Calculations on Ti3Ir3SiGe2 in P-62m with AM05 yield a calculated band gap of 0.00 eV.
Calculations on Fr2TaCl6 in Fm-3m with r2SCAN+SOC yield a calculated band gap of 0.00 eV.